When a (100) film of MoIr8 (about 8 Å thick ({110} on the underlying cubic axes), with Pt for the outermost Ir) is calculated with SOGGA, the WF is 5.24 eV.